At the LDA level, the (001) surface plane of rutile hafnium oxide (6.4 Å film) shows an electron affinity of 2.79 eV. Experiment gives HfO2 (phase not stated) an electron affinity of 2.5 eV.

At the HSE level, the (11-20) surface plane of NaCuCl2 (P3m1, trigonal) (8.1 Å film) shows a calculated smallest direct gap of 3.755 eV.

At the vdW-DF level, the (11-20) surface plane of sodium yttrium fluoride (NaYF4) (R-3m, rhombohedral) (5.7 Å film) shows an electron affinity of 2.05 eV.

At the MACE-MPA-0 (machine-learned potential) level, Li2Sr6SbAsO12 (R-3) shows a shear modulus (Hill average) of 51.45 GPa, a Young's modulus (Hill average) of 130.4 GPa, a highest zone-centre vibration of the computed cell of 652.7 cm⁻¹, a Poisson's ratio (Hill average) of 0.268, a longitudinal speed of sound in a polycrystal of 5.707 km/s and a transverse speed of sound in a polycrystal of 3.215 km/s.

At the r²SCAN level, the (110) surface plane of NiCuAl (I4mm, tetragonal) (6.2 Å film) (remark: doubtful: it includes the strain energy of another functional's geometry) shows a surface energy of 1.59 J/m².

According to PBEsol+D3(BJ)+SOC, a 2D sheet of ordered GaTe0.5Se0.5 (R3m, rhombohedral) (1 layer) (remark: doubtful) has an ionization potential of 5.14 eV.

At the GGA-PBEsol level, the (010) surface plane of LiCo2GaO4 (C2/m, monoclinic) (4.2 Å film) shows a work function of 4.22 eV.

According to r²SCAN, the (0001) surface plane of Fe3Ni2 (R-3m, rhombohedral) (12.1 Å film) has a density of states within about 0.2 eV of the Fermi level of 1.029 states/eV per atom, a spin polarisation near the Fermi level of -69.47 % and a largest spin moment on one atom of 3.207 μB.